AgO₁₆Sn₁₂Sr₃ (P1)
functional: DFT-r2SCAN
volume: 19 Å³/atom

cubic perovskite SrFeO3 (Pm-3m), (100) surface
functional: DFT-r2SCAN
remark: on the FeO2 side of (100), N next to Fe, H to Fe and O
barrier to splitting adsorbed NH3 in r2SCAN: 0.61 eV
transition-state energy for splitting NH3 in r2SCAN: -0.322 eV

Ca₂O₄Pt (Cmmm)
functional: DFT-HSE06
volume: 14 Å³/atom

PSe₂Ti₂ (R3̄m)
functional: r2SCAN+rVV10
volume: 19 Å³/atom